Crystal & Symmetry & System & Method & Static permittivity \\
\hline
ZnMgBa6Se8 & No. 155 & - & PBEsol & 13.1 \\
K3F2Br & No. 71 & - & r2SCAN & 5.2 \\
ZnSiF6 & No. 148 & - & PBEsol & 6.0 \\
VZn2AcN4 & No. 121 & under uniaxial strain of +1% in the [001] direction & PBEsol & 22.9 \\